A neutral Ni vacancy (5-fold site) in MgLa2Ni3Sb4 (P-4m2) (30-atom cell) was studied in DFT (r2SCAN), where its mean outward shift of the defect site's first shell of neighbours equals -0.032 Å and its largest shift of a host atom equals 0.129 Å.
A neutral Sr-on-Ca antisite (Sr<sub>Ca</sub>) in cubic SrCaPt intermetallic (F-43m) (48-atom supercell) was studied in DFT (r2SCAN), where its mean outward shift of the defect site's first shell of neighbours equals 0.059 Å and its largest shift of a host atom equals 0.059 Å.
Within DFT (r2SCAN), a neutral Sc-on-Al antisite (Sc<sub>Al</sub>) in rhombohedral Sc<sub>2</sub>MoAl<sub>3</sub> intermetallic (R-3m) (24-atom supercell) is found to have a mean outward shift of the defect site's first shell of neighbours of 0.051 Å and a largest shift of a host atom of 0.068 Å.
A neutral C vacancy defect (Vac<sub>C</sub>) in rhombohedral C<sub>2</sub>MgMnO<sub>6</sub> (R-3) (40-atom supercell) was studied in DFT (r2SCAN), where its mean outward shift of the defect site's first shell of neighbours equals 0.339 Å and its largest shift of a host atom equals 0.454 Å.
Within DFT (r2SCAN), a neutral Ti vacancy in TiMn2Al (P4/mmm) (32-atom cell) (remark: doubtful) is found to have a mean outward shift of the defect site's first shell of neighbours of -0.082 Å and a largest shift of a host atom of 0.083 Å.
A neutral Nb vacancy defect (Vac<sub>Nb</sub>) in hexagonal NbAuAl intermetallic (P-6m2) (36-atom supercell) was studied in DFT (r2SCAN), where its mean outward shift of the defect site's first shell of neighbours equals -0.006 Å and its largest shift of a host atom equals 0.102 Å.
Within DFT (r2SCAN), a neutral V vacancy in NbVW (Imma) (36-atom cell) is found to have a mean outward shift of the defect site's first shell of neighbours of -0.106 Å and a largest shift of a host atom of 0.118 Å.
A neutral Sc vacancy defect (Vac<sub>Sc</sub>) in rhombohedral ScPt<sub>4</sub>Al<sub>3</sub> intermetallic (R-3m) (32-atom supercell) was studied in DFT (r2SCAN), where its mean outward shift of the defect site's first shell of neighbours equals -0.049 Å and its largest shift of a host atom equals 0.158 Å.
Within DFT (r2SCAN), a neutral Li vacancy defect (Vac<sub>Li</sub>) in tetragonal lithium gallium iodide (LiGaI<sub>4</sub>) (I-4) (48-atom supercell) is found to have a mean outward shift of the defect site's first shell of neighbours of -0.104 Å and a largest shift of a host atom of 0.133 Å.
A neutral Te vacancy defect (Vac<sub>Te</sub>) (next to 4 Hg) in rhombohedral cadmium mercury zinc telluride (CdHg<sub>2</sub>ZnTe<sub>4</sub>) (R3m) (32-atom supercell) was studied in DFT (r2SCAN), where its mean outward shift of the defect site's first shell of neighbours equals -0.506 Å and its largest shift of a host atom equals 1.171 Å.
A neutral In vacancy defect (Vac<sub>In</sub>) (site 4 of 5) in orthorhombic Ag<sub>3</sub>In<sub>5</sub> intermetallic (Pmm2) (32-atom supercell) was studied in DFT-PBEsol, where its mean outward shift of the defect site's first shell of neighbours equals -0.236 Å and its largest shift of a host atom equals 0.573 Å.
A neutral W vacancy defect (Vac<sub>W</sub>) in tetragonal WNi<sub>3</sub> intermetallic (I4/mmm) (36-atom supercell) was studied in DFT (r2SCAN), where its mean outward shift of the defect site's first shell of neighbours equals -0.016 Å and its largest shift of a host atom equals 0.084 Å.
A neutral Al-on-W antisite (Al<sub>W</sub>) in rhombohedral titanium tungsten aluminum carbide (Ti<sub>4</sub>WAl<sub>2</sub>C<sub>3</sub>) (R3m) (40-atom supercell) was studied in DFT (r2SCAN), where its mean outward shift of the defect site's first shell of neighbours equals -0.005 Å and its largest shift of a host atom equals 0.041 Å.
Within DFT (r2SCAN), a neutral Ge vacancy defect (Vac<sub>Ge</sub>) (site 7 of 9) in rhombohedral ordered Sn<sub>0.0625</sub>Ge<sub>0.5625</sub>Si<sub>0.375</sub> (R3m) (48-atom supercell) is found to have a mean outward shift of the defect site's first shell of neighbours of -0.604 Å and a largest shift of a host atom of 2.253 Å.
A neutral Fe vacancy (9-fold site) in Fe6Ga2B (P31m) (27-atom cell) was studied in DFT (r2SCAN), where its mean outward shift of the defect site's first shell of neighbours equals -0.056 Å and its largest shift of a host atom equals 0.139 Å.
A neutral Y vacancy (12-fold site) in Y3Ru3Ga8 (C2/m) (28-atom cell) was studied in DFT (r2SCAN), where its mean outward shift of the defect site's first shell of neighbours equals -0.059 Å and its largest shift of a host atom equals 0.205 Å.
A neutral Ge-on-Te antisite (Ge<sub>Te</sub>) (site 2 of 3) in monoclinic ordered GeSe<sub>0.25</sub>Te<sub>0.75</sub> (Cm) (32-atom supercell) was studied in DFT-PBEsol, where its mean outward shift of the defect site's first shell of neighbours equals -0.223 Å and its largest shift of a host atom equals 0.298 Å.
V_C^0 in rhodochrosite (manganese carbonate) (supercell of 40 atoms) was studied in DFT (r2SCAN), where its mean outward shift of the defect site's first shell of neighbours equals 0.395 Å and its largest shift of a host atom equals 0.457 Å.
Within DFT (r2SCAN), a neutral In vacancy defect (Vac<sub>In</sub>) in cubic Ti<sub>3</sub>In intermetallic (Fm-3m) (32-atom supercell) (remark: doubtful) is found to have a mean outward shift of the defect site's first shell of neighbours of -0.397 Å and a largest shift of a host atom of 0.596 Å.
Within hybrid DFT (HSE06), a neutral Ga-on-In antisite (Ga<sub>In</sub>) in rhombohedral indium gallium tungsten oxide (In<sub>3</sub>Ga<sub>3</sub>WO<sub>12</sub>) (R3) (38-atom supercell) is found to have a mean outward shift of the defect site's first shell of neighbours of -0.065 Å and a largest shift of a host atom of 0.526 Å.
A neutral Al vacancy defect (Vac<sub>Al</sub>) (next to 3 As and 1 P) in triclinic AlAsInP (P1) (32-atom supercell) was studied in DFT (r2SCAN), where its mean outward shift of the defect site's first shell of neighbours equals -0.202 Å and its largest shift of a host atom equals 0.382 Å.
A neutral C vacancy defect (Vac<sub>C</sub>) (next to 1 Nb, 1 Ta and 4 Ti) in tetragonal titanium tantalum niobium carbide (Ti<sub>2</sub>TaNbC<sub>4</sub>) (I4/mmm) (32-atom supercell) was studied in DFT (r2SCAN), where its mean outward shift of the defect site's first shell of neighbours equals 0.106 Å and its largest shift of a host atom equals 0.122 Å.
Within DFT (r2SCAN), a neutral La-on-In antisite (La<sub>In</sub>) in cubic SrLaAuIn intermetallic (F-43m) (32-atom supercell) is found to have a mean outward shift of the defect site's first shell of neighbours of 0.197 Å and a largest shift of a host atom of 0.708 Å.
Within DFT (r2SCAN), a neutral Hg-on-Ca antisite (Hg<sub>Ca</sub>) in orthorhombic strontium calcium mercury phosphide (SrCaHgP<sub>2</sub>) (Cmc2<sub>1</sub>) (30-atom supercell) is found to have a mean outward shift of the defect site's first shell of neighbours of 0.021 Å and a largest shift of a host atom of 0.472 Å.
Within DFT (r2SCAN), a neutral Y vacancy defect (Vac<sub>Y</sub>) (site 1 of 2) in monoclinic yttrium scandium nitride (YScN<sub>2</sub>) (C2/m) (32-atom supercell) is found to have a mean outward shift of the defect site's first shell of neighbours of 0.152 Å and a largest shift of a host atom of 0.250 Å.
Within DFT (r2SCAN), a neutral As vacancy defect (Vac<sub>As</sub>) (site 4 of 5) in monoclinic AlAs<sub>5</sub>Ga<sub>5</sub>P (Cm) (36-atom supercell) is found to have a mean outward shift of the defect site's first shell of neighbours of -0.226 Å and a largest shift of a host atom of 0.607 Å.
Within hybrid DFT (HSE06), a neutral Ga-on-In antisite (Ga<sub>In</sub>) (site 1 of 2) in rhombohedral indium gallium aluminum nitride (In<sub>2</sub>Ga<sub>3</sub>AlN<sub>6</sub>) (R3) (24-atom supercell) is found to have a mean outward shift of the defect site's first shell of neighbours of -0.149 Å and a largest shift of a host atom of 0.173 Å.
Within hybrid DFT (HSE06), a neutral Mn-on-Cl antisite (Mn<sub>Cl</sub>) in monoclinic Cl<sub>2</sub>H<sub>8</sub>MnN<sub>4</sub> (C2/m) (30-atom supercell) is found to have a mean outward shift of the defect site's first shell of neighbours of -0.057 Å and a largest shift of a host atom of 0.189 Å.
Within DFT (r2SCAN), a neutral Zr vacancy defect (Vac<sub>Zr</sub>) in trigonal AsHfPZr (P-3m1) (32-atom supercell) is found to have a mean outward shift of the defect site's first shell of neighbours of -0.046 Å and a largest shift of a host atom of 0.077 Å.
A neutral O vacancy in FrSbO3 (P-1) (30-atom cell) was studied in hybrid DFT (HSE06), where its mean outward shift of the defect site's first shell of neighbours equals 0.112 Å and its largest shift of a host atom equals 0.529 Å.
A neutral In-on-Y antisite in YSc2In3N6 (P4mm) (48-atom cell) was studied in DFT (r2SCAN), where its mean outward shift of the defect site's first shell of neighbours equals -0.017 Å and its largest shift of a host atom equals 0.093 Å.
Within DFT (r2SCAN), a neutral Ge vacancy defect (Vac<sub>Ge</sub>) in tetragonal strontium platinum germanide (SrPt<sub>4</sub>Ge<sub>2</sub>) (P4<sub>2</sub>/mnm) (28-atom supercell) is found to have a mean outward shift of the defect site's first shell of neighbours of 0.059 Å and a largest shift of a host atom of 0.337 Å.